Computed values

compound	symmetry	case	theory	remark	result
monoclinic Y$_{2}$AuP$_{2}$O	C2/m, no. 12	(110)-oriented surface, 11.5 Å film	SG4	-	E$_{vac}$ − E$_{CBM}$ 2.9 eV
monoclinic ZrTeS$_{4}$	P2/m, no. 10	2D form, 3 layers	r²SCAN+D3(BJ)	doubtful	hole eff. mass (directional harmonic avg.) 0.180 m_e
tetragonal Ta$_{5}$Ga$_{3}$	I4/mcm, no. 140	(101)-oriented surface, 11.3 Å film	r²SCAN+SOC	-	E$_{vac}$ − E$_{F}$ 4.3 eV
monoclinic Ba$_{2}$SrAu$_{2}$Zn$_{2}$As$_{4}$	C2/m, no. 12	-	PBEsol	-	volume per atom 25 Å³ per atom
GaAlAsSb	R3m	(11-20) surface, 10.4 Å film	HSE03	-	E$_{vac}$ − E$_{CBM}$ 4.1 eV
Sn3Si5Ge8	R3m	P substituting for Ge (site 4 of 8), 4.17% P	r²SCAN+SOC	-	DOS within ~0.4 eV of E$_{F}$ 0.138 states/eV per atom
BaPtSnGe2	I4mm	neutral O interstitial, 25-atom cell, from the pure elements	TM	doubtful: it includes the strain energy of another functional's geometry	ΔE$_{f}$ -2.4 eV
tetragonal RhCo$_{2}$Ni$_{2}$Al$_{5}$	P4/mmm, no. 123	(101)-oriented surface, 5.6 Å film	HSE06	-	DOS within ~0.2 eV of E$_{F}$ 0.268 states/eV per atom; spin polarisation near the Fermi level 11.89 %; maximum site-projected spin moment 1.848 μB
tetragonal cobalt distannide	I4/mcm, no. 140	-	vdW-DF-C09	doubtful: it includes the strain energy of another functional's geometry	ΔH$_{f}$ -0.1 eV/atom
monoclinic Hf$_{3}$Zr$_{2}$S$_{2}$Se$_{8}$	Cm, no. 8	2D form, 1 layer	HSE06+D3(BJ)	-	E$_{vac}$ − E$_{CBM}$ 4.9 eV
tetragonal CaCu$_{2}$P$_{2}$	P4/nmm, no. 129	(100)-oriented surface, 4.0 Å film	MACE-MPA-0 (machine-learned potential)	-	surface energy γ 0.8 J m-2
triclinic Al$_{3}$Sc$_{6}$In$_{2}$GaN$_{12}$	P$\bar{1}$, no. 2	-	rev-vdW-DF2	-	calculated E$_{gap}$ 1.4 eV